DFT results

Compound & Case & Functional & Remark & Result \\
\hline
amorphous InGaZnO_x (In/Ga/Zn molar ratio 1/1/2) & In atom (neighbours O at 2.14, 2.22, 2.27, 2.37 and 2.45 Å; H at 1.81 Å; nearest metal Zn at 3.09 Å; 1.81 Å from the defect) at an O vacancy holding one H (charge -1; as H on metal; the missing O was bonded to 2 In and 2 Zn; nearest metals Zn at 1.6 Å, In at 1.9 Å, Zn at 2.3 Å, In at 2.8 Å and Zn at 3.5 Å) & DFT-r2SCAN & such values missed their lab check, which had only other elements; a learned potential made the glass; metals trap two of the electrons, and in HSE06 such forms are almost never as stable as charge +1 & indium-115 quadrupolar coupling C_Q -323 MHz; EFG tensor asymmetry 0.83 \\
amorphous In-Ga oxide (In:Ga = 1:5) & In atom (bonded to 5 O; 2.85 Å from the defect) at interstitial H (charge -1; as a hydroxyl; nearest metals Ga at 2.6 Å, Ga at 2.6 Å, In at 2.8 Å, Ga at 3.1 Å and Ga at 3.1 Å) & DFT-r2SCAN & such values missed their lab check, which had only other elements; a learned potential made the glass; metals trap two of the electrons, and in HSE06 such forms are almost never as stable as charge +1 & indium-115 quadrupolar coupling C_Q 136 MHz; EFG tensor asymmetry 0.08 \\
amorphous In-Zn oxide (In:Zn = 1:1) & In atom (bonded to 5 O; to 6 O without the defect; 2.49 Å from the defect) at an O vacancy (charge +2; the missing O was bonded to 1 In and 3 Zn; nearest metals Zn at 2.3 Å, Zn at 2.3 Å, Zn at 2.5 Å, In at 2.5 Å and Zn at 3.0 Å) & HSE06 on r2SCAN geometries & such values missed their lab check, which had only other elements; a learned potential made the glass & indium-115 quadrupolar coupling C_Q -174 MHz \\
amorphous InGaZnO_x (In/Ga/Zn molar ratio 5/1/3) & In atom (bonded to 6 O at 2.08 to 2.43 Å), sample 2, generated by quenching, no defect introduced & r2SCAN with semicore states & such values missed their lab check, which had only other elements; a learned potential made the glass & indium-115 quadrupolar coupling C_Q -252 MHz \\
a-InGaO (In:Ga = 1:2) & In atom (bonded to 6 O at 2.07 to 2.53 Å), sample 1, generated by quenching, no defect introduced & r2SCAN with semicore states & such values missed their lab check, which had only other elements; a learned potential made the glass & indium-115 quadrupolar coupling C_Q 266 MHz \\
amorphous InGaZnO_x (In/Ga/Zn molar ratio 3/1/1) & In atom (neighbours O at 2.12, 2.13, 2.14, 2.17, 2.28 and 2.32 Å; nearest metal In at 3.05 Å; 2.68 Å from the defect) at interstitial H (charge +1; as a hydroxyl; nearest metals In at 2.6 Å, Zn at 2.7 Å, In at 2.7 Å, Ga at 2.7 Å and In at 2.8 Å) & LAK on r2SCAN geometries & such values missed their lab check, which had only other elements; a learned potential made the glass & indium-115 quadrupolar coupling C_Q 243 MHz; EFG tensor asymmetry 0.38 \\
InGaZnO4 (amorphous) & In atom (bonded to 6 O; to 5 O without the defect; 2.73 Å from the defect) at an O vacancy holding two H (charge 0; as one H on metal and a hydroxyl; the missing O was bonded to 3 In; nearest metals In at 2.0 Å, In at 2.1 Å, In at 2.3 Å, Zn at 3.0 Å and Zn at 3.2 Å) & HSE06 on r2SCAN geometries & such values missed their lab check, which had only other elements; a learned potential made the glass; it may ionize in a larger cell; includes a lasting rearrangement of the glass & indium-115 quadrupolar coupling C_Q 321 MHz \\
amorphous InGaZnO_x (In/Ga/Zn molar ratio 3/1/2) & In atom (bonded to 5 O at 2.07 to 2.23 Å) (the lower in coupling of 2 such), sample 2, generated by quenching, no defect introduced & r2SCAN with semicore states & such values missed their lab check, which had only other elements; a learned potential made the glass & indium-115 quadrupolar coupling C_Q -266 MHz \\
amorphous InGaZnO_x (In/Ga/Zn molar ratio 4/1/1) & In atom (bonded to 6 O at 2.07 to 2.35 Å), sample 4, generated by quenching, no defect introduced & HSE06 on r2SCAN geometries & such values missed their lab check, which had only other elements; a learned potential made the glass; the sign means little, as η is near 1 & indium-115 quadrupolar coupling C_Q 251 MHz \\
amorphous InGaZnO_x (In/Ga/Zn molar ratio 5/1/6) & In atom (bonded to 6 O at 2.17 to 2.38 Å), sample 1, generated by quenching, no defect introduced & DFT-r2SCAN & such values missed their lab check, which had only other elements; a learned potential made the glass & indium-115 quadrupolar coupling C_Q -162 MHz; EFG tensor asymmetry 0.58 \\
a-InGaO (In:Ga = 3:1) & In atom (bonded to 5 O at 2.06 to 2.19 Å), sample 2, generated by quenching, no defect introduced & HSE06 on r2SCAN geometries & such values missed their lab check, which had only other elements; a learned potential made the glass & indium-115 quadrupolar coupling C_Q 206 MHz \\
amorphous InGaZnO_x (In/Ga/Zn molar ratio 10/1/1) & In atom (bonded to 5 O; 2.97 Å from the defect) at an O vacancy holding one H (charge -1; as H on metal; the missing O was bonded to 2 In and 1 Ga; nearest metals Ga at 2.0 Å, In at 2.7 Å, In at 3.0 Å, In at 3.1 Å and In at 3.4 Å) & DFT-r2SCAN & such values missed their lab check, which had only other elements; a learned potential made the glass; it may ionize in a larger cell; metals trap two of the electrons, and in HSE06 such forms are almost never as stable as charge +1; includes a lasting rearrangement of the glass & indium-115 quadrupolar coupling C_Q 138 MHz; EFG tensor asymmetry 0.78 \\
a-InGaO (In:Ga = 2:1) & In atom (bonded to 6 O; 3.57 Å from the defect) at an O vacancy holding one H (charge +1; as H on metal; the missing O was bonded to 2 In and 1 Ga; nearest metals Ga at 1.9 Å, In at 2.0 Å, In at 2.1 Å, Ga at 3.4 Å and In at 3.6 Å) & HSE06 on r2SCAN geometries & such values missed their lab check, which had only other elements; a learned potential made the glass; the sign means little, as η is near 1 & indium-115 quadrupolar coupling C_Q -169 MHz \\
amorphous InGaZnO_x (In/Ga/Zn molar ratio 2/2/1) & In atom (neighbours O at 2.02, 2.07, 2.09, 2.23 and 2.37 Å; nearest metal Ga at 3.28 Å; 2.66 Å from the defect) at interstitial H (charge +1; as a hydroxyl; nearest metals Ga at 2.4 Å, In at 2.6 Å, In at 2.7 Å, In at 3.0 Å and Ga at 3.3 Å) & LAK on r2SCAN geometries & such values missed their lab check, which had only other elements; a learned potential made the glass; includes a lasting rearrangement of the glass & indium-115 quadrupolar coupling C_Q -303 MHz; EFG tensor asymmetry 0.86 \\
In2O3 (amorphous) & In atom (bonded to 5 O; 2.94 Å from the defect) at interstitial H (charge +1; as a hydroxyl; nearest metals In at 2.6 Å, In at 2.7 Å, In at 2.8 Å, In at 2.9 Å and In at 3.1 Å) & HSE06 on r2SCAN geometries & such values missed their lab check, which had only other elements; a learned potential made the glass & indium-115 quadrupolar coupling C_Q 279 MHz \\
a-InZnO (In:Zn = 2:1) & In atom (bonded to 6 O; 3.70 Å from the defect) at an O vacancy (charge 0; the missing O was bonded to 2 In and 2 Zn; nearest metals In at 1.7 Å, Zn at 2.2 Å, In at 2.4 Å, Zn at 2.6 Å and Zn at 3.3 Å) & DFT-r2SCAN & such values missed their lab check, which had only other elements; a learned potential made the glass & indium-115 quadrupolar coupling C_Q -201 MHz; EFG tensor asymmetry 0.41 \\
amorphous InGaZnO_x (In/Ga/Zn molar ratio 2/1/2) & In atom (bonded to 6 O; 3.02 Å from the defect) at interstitial H (charge -1; as a hydroxyl; nearest metals Ga at 2.4 Å, Zn at 2.4 Å, Zn at 2.6 Å, Zn at 2.7 Å and Zn at 2.9 Å) & DFT-r2SCAN & such values missed their lab check, which had only other elements; a learned potential made the glass; metals trap two of the electrons, and in HSE06 such forms are almost never as stable as charge +1; includes a lasting rearrangement of the glass; the sign means little, as η is near 1 & indium-115 quadrupolar coupling C_Q 101 MHz; EFG tensor asymmetry 0.97 \\
amorphous In-Ga oxide (In:Ga = 1:1) & In atom (bonded to 5 O and 1 H; to 6 O without the defect; 2.13 Å from the defect) at an O vacancy holding one H (charge +1; as H on metal; the missing O was bonded to 4 In; nearest metals In at 2.2 Å, In at 2.3 Å, In at 2.4 Å, In at 2.5 Å and In at 3.7 Å) & HSE06 on r2SCAN geometries & such values missed their lab check, which had only other elements; a learned potential made the glass & indium-115 quadrupolar coupling C_Q -287 MHz \\
amorphous InGaZnO_x (In/Ga/Zn molar ratio 4/2/3) & In atom (bonded to 5 O; 3.87 Å from the defect) at an O vacancy (charge 0; the missing O was bonded to 4 In; nearest metals In at 2.2 Å, In at 2.2 Å, In at 2.4 Å, In at 2.4 Å and In at 3.1 Å) & HSE06 on r2SCAN geometries & such values missed their lab check, which had only other elements; a learned potential made the glass & indium-115 quadrupolar coupling C_Q 270 MHz \\
amorphous InGaZnO_x (In/Ga/Zn molar ratio 2/3/1) & In atom (bonded to 6 O at 2.08 to 2.37 Å), sample 2, generated by quenching, no defect introduced & LAK on r2SCAN geometries & such values missed their lab check, which had only other elements; a learned potential made the glass & indium-115 quadrupolar coupling C_Q 195 MHz \\
a-InZnO (In:Zn = 5:1) & In atom (bonded to 6 O at 2.04 to 2.49 Å), sample 1, generated by quenching, no defect introduced & LAK on r2SCAN geometries & such values missed their lab check, which had only other elements; a learned potential made the glass & indium-115 quadrupolar coupling C_Q 239 MHz \\
amorphous In-Ga-Zn oxide (In:Ga:Zn = 1:3:6) & In atom (with a share of the trapped electrons; neighbours O at 2.09, 2.20, 2.20 and 2.26 Å; nearest metal Zn at 2.61 Å; 4.48 Å from the defect) at interstitial H (charge -1; as a hydroxyl; nearest metals Zn at 2.4 Å, Zn at 2.4 Å, Zn at 2.6 Å, Ga at 2.7 Å and Ga at 2.8 Å) & LAK on r2SCAN geometries & such values missed their lab check, which had only other elements; a learned potential made the glass; metals trap two of the electrons, and in HSE06 such forms are almost never as stable as charge +1; includes a lasting rearrangement of the glass & indium-115 quadrupolar coupling C_Q -242 MHz; EFG tensor asymmetry 0.70 \\
amorphous InGaZnO_x (In/Ga/Zn molar ratio 1/1/4) & In atom (bonded to 6 O at 2.13 to 2.36 Å), sample 4, generated by quenching, no defect introduced & DFT-r2SCAN & such values missed their lab check, which had only other elements; a learned potential made the glass & indium-115 quadrupolar coupling C_Q -194 MHz; EFG tensor asymmetry 0.35 \\